Within r²SCAN molecular dynamics, one impact of a neutral 25 eV Kr atom on monolayer WSe<sub>2</sub> (normal incidence, aimed 0.1 Å from the highest W atom, path passing 1.84 Å from one top Se and 1.87 Å from another, slab at 0 K, depth below the host's highest atom (negative above)) (remark: one trajectory, not a mean) is found to have a change in potential energy ΔU at t = 689.7 fs of 8.73 eV.
Within LAK on r²SCAN geometries, a Ga atom (bonded to 4 O; 2.60 Å from the defect) at interstitial H (charge -1; as a hydroxyl; nearest metals Ga at 2.3 Å, Ga at 2.4 Å, Ga at 2.6 Å, Ga at 2.7 Å and Zn at 3.1 Å) in amorphous GaZnO_x (Ga/Zn = 5/1) (remark: such values missed their lab check; a learned potential made the glass; metals trap two of the electrons) is found to have a gallium-71 quadrupolar coupling C_Q of -20.8 MHz.
Within rev-vdW-DF2, the surface reaction SiHF_ads → SiH_ads + F_ads on Ti<sub>5</sub>Si<sub>3</sub>(0001), Si/Ti termination (remark: the program warned about an electronic state; the barrier may be too low, as DFT didn't follow the whole path) is found to have a TS F···Si distance (bond cleavage) of 2.31 angstrom, a magnitude of the imaginary frequency at the transition state in the rigid-slab approximation of 151 1/cm, a q<sub>Bader</sub>(ads) at the TS of -1.11 e and a ZPE difference between transition state and initial state of -0.03 eV.
Within HSE06, Nb on Hf's site next to Si on Hf's site in monoclinic HfO2 in P21/c (charge -2, spin 1/2, about C1 symmetry, nucleus: O with 1 Si at 1.68 Å and 2 Hf at 2.11 to 2.19 Å, 4.43 Å from the atom with the most spin) (remark: may be spin-contaminated) is found to have a ¹⁷O isotropic hyperfine coupling constant of 63.4 MHz, a ¹⁷O anisotropic hfi parameter (A∥ − a)/2 of 8.69 MHz, a ¹⁷O nuclear quadrupole coupling e²Qq/h of -3.29 MHz, an electric field gradient asymmetry parameter of 0.59, a Voronoi atomic spin population ρ of -0.052 electrons and a spin-up minus spin-down s occupation in the atom's PAW sphere of -0.007 electrons.